Simulation summary

formula & space group & case & functional & remark & ΔH$_{f}$ [eV per atom] \\
\hline
B2CU & R-3m, no. 166 & - & r²SCAN & doubtful & -0.51 \\
GeHf$_{2}$Si$_{2}$ & P4/mbm & - & OFR2 & - & -0.34 \\
TbYIn2Al4 & P4/mmm & - & GGA-PBEsol & - & -0.43 \\
Ti3GeN2 & P63/mmc & - & GGA-PBEsol & - & -1.56 \\
V5W3 & P4/mmm & - & PET-OMAD-S (machine-learned potential) & - & -0.06 \\
ZrAlGe & Cmcm & - & PET-OMat-S (machine-learned potential) & - & -0.56 \\
AuBiRb$_{2}$ & Cmcm & - & HSE & doubtful: it includes the strain energy of another functional's geometry & -0.46 \\
Mn$_{5}$Ni & P$\bar{6}$2m & - & RPA@r2SCAN & - & 0.00 \\
Pd$_{3}$Ru & Pm$\bar{3}$m & - & TM & - & 0.20 \\
HfMoSi$_{4}$W$_{2}$ & Pmmm & - & rMS-RPBEl & doubtful: it includes the strain energy of another functional's geometry & 0.01 \\
BaCuPS$_{4}$ & I$\bar{4}$ & - & HSE & - & -0.94 \\
ZrNI & P4/nmm & - & rev-vdW-DF2 & - & -1.62 \\
CoGe$_{4}$Ir$_{2}$ & C2/m & - & r²SCAN & - & -0.21 \\
As$_{4}$Ga$_{3}$In$_{3}$Sb$_{2}$ & P3m1 & - & PET-MAD-S 1.6 (machine-learned potential) & - & -0.27 \\
CuGa$_{2}$PSe$_{2}$ & I$\bar{4}$m2 & - & LDA & - & -0.43 \\
Hg$_{2}$Se$_{3}$Sn$_{2}$Te & Amm2 & - & MS-PBEl & doubtful: it includes the strain energy of another functional's geometry & -0.12 \\
Au$_{6}$PdTi & C2/m & - & GGA-PBEsol & - & -0.22 \\
Cd$_{7}$MgSeTe$_{7}$ & R3m & - & GGA-PBEsol & - & -0.45 \\
BrClSc$_{2}$Te$_{2}$ & Cm & - & rVV10 & - & -1.51 \\
As$_{2}$In$_{4}$NP & P3m1 & - & AM05 & doubtful: it includes the strain energy of another functional's geometry & 0.01 \\
Ga$_{2}$STe$_{2}$ & Imm2 & - & PET-OMat-S (machine-learned potential) & - & -0.42 \\
Ge$_{2}$Ni$_{2}$U & I4/mmm & - & PET-OMat-S (machine-learned potential) & not the ground state & -0.39 \\
antiperovskite AlCYb$_{3}$ & - & - & GGA-PBEsol & - & 0.13 \\
AlCa$_{8}$CdZn$_{6}$ & Cmmm & - & GGA-PBEsol & - & -0.22 \\
Ru$_{5}$SiSn$_{2}$ & I4/mmm & - & PET-OMat-S (machine-learned potential) & doubtful: it relaxed to a cell whose proportions differ from the given one's by over 8% & 0.03 \\
HfPtS$_{6}$Zr & P3m1 & - & vdW-DF3-opt2 & - & -1.32 \\
Al$_{5}$As$_{4}$InP$_{2}$ & Cm & - & r²SCAN & - & -0.60 \\
CsLaIn2Cl6 & R3 & - & MACE-MPA-0 (machine-learned potential) & - & -1.82 \\
AuF$_{5}$Mg & P$\bar{1}$ & - & RPA@r2SCAN & doubtful: it includes the strain energy of another functional's geometry & -2.17 \\
Al$_{5}$Ni$_{3}$PtRu & P4mm & - & HSE & doubtful: it includes the strain energy of another functional's geometry & -0.87 \\
AcBiCd$_{2}$O$_{6}$ & R3 & R3 atomic arrangement with 50% mixed pairs & MACE-MPA-0 (machine-learned potential) & - & -1.73 \\
AlB$_{3}$Sb$_{4}$ & R3m & - & GGA-PBEsol & - & 0.39 \\